- Pb2Cd2SnSe5 (R3m), R3m ordering, 12% unlike pairs: DFT-PBEsol ΔE relative to the R-3m ordered structure (0% unlike pairs) -1.985 meV atom⁻¹